Computed values

With vdW-DF3-opt1, we obtain for K2PdClBr3 in Amm2 a formation energy of -1.45 eV per atom.
Calculations on MgNa2SnSSe3 in Cm with DFT (PBEsol) yield a conduction-band effective mass of 0.24 m_0.
With r2SCAN meta-GGA, we obtain for NbSbP2O10 in P4mm (-0.8% biaxial strain in the (001) plane) a lattice parameter a of 6.390 Å, a c lattice constant of 3.951 Å, a density ρ of 4.495 g/cm³, a mean distance to the closest neighbouring atom of 1.623 Å, a shortest Nb–neighbor distance in the first coordination shell of 1.773 Å and a longest Nb–neighbour distance in the first coordination sphere of 2.178 Å.
With HSE06 hybrid DFT, we obtain for InGaSbAs in P4/nmm (remark: doubtful: the cell and its end members may not have kept one structure) an E_mix (ref. InGaSb2 and InGaAs2, both P4/nmm) of 9.506 meV per atom.